Simulation summary

With r2SCAN, we obtain for C6 Fe1 Fr2 Mn1 N6 in Fm-3m, no. 225 a cell volume per atom of 18 Å3/atom.
With r2SCAN+rVV10, we obtain for C18H30N12NiO8S6 in P-1 an avg. Bader vol. (Ni) of 13.5 Å^3, an avg. Bader vol. (C) of 9.8 Å^3, an avg. Bader vol. (O) of 16.9 Å^3, an avg. Bader vol. (N) of 13.9 Å^3, an avg. Bader vol. (H) of 3.8 Å^3 and an avg. Bader vol. (S) of 21.6 Å^3.
With r2SCAN, we obtain for the Sr-Au-Al compound Sr3Au2Al7 in R-3m, no. 166 a bare plasma frequency ω_pl of 4.48 eV, an RMS Fermi velocity of 6.30 ×10⁵ m/s, a product of electrical resistivity ρ and carrier mean free path λ of 16.6 ×10⁻¹⁶ Ω m², a minimum plasma energy ħω_p of 3.69 eV, a max. plasma freq. of 4.83 eV and a resistivity–mean free path product along the best axis of 14.8 ×10⁻¹⁶ Ω m².
With r2SCAN, we obtain for the vanadium telluride V2Te3 in P21/m, no. 11 an elastic constant C46 of 5.7 GPa.
With r2SCAN, we obtain for the zinc rhodium fluoride ZnRhF7 in Imma, no. 74 an electric field gradient V_zz at Zn of -7.74 ×10²¹ V/m², a η of the EFG at Zn of 0.02, a magnitude of e²qQ/h at the Zn site of 22.8 MHz, a highest NQR transition frequency for Zn of 6.85 MHz, an electric field gradient V_zz at Rh of 14.4 ×10²¹ V/m² and a η of the EFG at Rh of 0.05.
Calculations on At3 P1 Zn3 in Pm, no. 6 with r2SCAN + SOC yield a r²SCAN bandgap including SOC of 1.00 eV.
Calculations on the silver bismuth iridium oxide AgBi2IrO6 in R3, no. 146 with HSE06 yield a calculated E_g of 0.1 eV.
Calculations on the Ti-V-Rh compound Ti4VRh3 in P4/mmm, no. 123 with r2SCAN yield a net magnetic moment μ of 0.0 μ_B/atom.
Calculations on the Ru-Rh-Pt compound Ru3Rh2Pt in C2/m, no. 12 with r2SCAN yield a Ru 4d partial density of states at the Fermi level per eV per Ru atom of 1.01, a Rh 4d partial density of states at the Fermi level per eV per Rh atom of 1.12 and a Pt 5d partial density of states at the Fermi level per eV per Pt atom of 0.68.
With r2SCAN, we obtain for Ta3Ga2N in P4132 a Ta 5d partial density of states at the Fermi level per eV per Ta atom of 0.42, a Ga 4s partial density of states at the Fermi level per eV per Ga atom of 0.019, a Ga 4p partial density of states at the Fermi level per eV per Ga atom of 0.069 and a N 2p partial density of states at the Fermi level per eV per N atom of 0.048.
With r2SCAN, we obtain for LaNiCu2 in R3m a nearest-neighbour bond length d(Ni–Cu) of 2.42 Å, a Cu–Cu nearest-neighbor distance of 2.45 Å and a nearest-neighbour bond length d(La–Cu) of 2.84 Å.
Calculations on the Mn-Au-Zn compound MnAu3Zn2 in P4/mmm, no. 123 with r2SCAN yield a DOS at the Fermi level of 0.29 per eV per atom.
Calculations on Ti2VSe4 in C2/m with r2SCAN yield an elastic constant C46 of 7.4 GPa.
Calculations on ThNiCd in Cmcm with r2SCAN yield a resistivity–mean free path product along the worst axis of 35.6 ×10⁻¹⁶ Ω m².
Calculations on the Sc-Pd-In compound Sc3Pd4In in R-3m, no. 166 with r2SCAN yield a resistivity–mean free path product along the worst axis of 14.5 ×10⁻¹⁶ Ω m².
Calculations on the rubidium lithium cerium iodide RbLi2CeI6 in R3, no. 146 with r2SCAN+U yield a 4p orbital population per Rb atom (occupied states) of 6.0, a mean energy of the filled rubidium 4p states measured from the valence band edge of -10.06 eV, a 5d orbital population per Ce atom (occupied states) of 1.7, a 4f orbital population per Ce atom (occupied states) of 1.2, a mean energy of the filled cerium 4f states measured from the valence band edge of -0.07 eV and a 5p orbital population per I atom (occupied states) of 5.5.